Calculated properties

- Ag2HgNpO6 (space group P-1): r2SCAN meta-GGA minimum Np–O interatomic distance 1.89 angstrom, minimum Hg–O interatomic distance 1.99 angstrom, minimum Ag–O interatomic distance 2.18 angstrom